| Crystal | System | Functional | Remark | Result |
|---|---|---|---|---|
| HCO adsorbed on Ir(211) precovered with 1.6 acac per nm² | 1.82 nm² cell, acac: acetylacetonate | RPBE//rev-vdW-DF2 | the same calculation in rev-vdW-DF2 missed its lab check on clean surfaces; the layer has a lower arrangement that the search missed; the search may have missed a lower arrangement of the layer | ΔE_form with CH4, H2O and H2 gases as the energy reference 1.25 eV |
| interstitial O in amorphous In-Ga-Zn oxide (In:Ga:Zn = 3:2:1) | at a site where it rests at charge 0 as a peroxide ion, with O bonded to In at 2.28 Å, In at 2.43 Å, In at 2.49 Å, and O bonded to In at 2.14 Å, In at 2.20 Å, In at 2.43 Å, Fermi level at the conduction band minimum, against ½O2 | DD-PBE0 | a learned potential made the glass; not checked against measurements, and a related check on crystals missed; a single hole may be bound too weakly; one site in one model; a lower form of another sort isn't counted | E_form, charge state -1 -0.21 eV |